With PBEsol with ACBN0's U's, we obtain for sulvanite Cu3VS4 (P-43m) a site-averaged ACBN0 Hubbard correction U for the p manifold of the anion with the highest electronegativity of 1.5 eV.

With PBEsol with ACBN0's U's, we obtain for TiGe7O16 (Cmmm) a site-averaged ACBN0 Hubbard correction U for the p manifold of the anion with the highest electronegativity of 8.6 eV.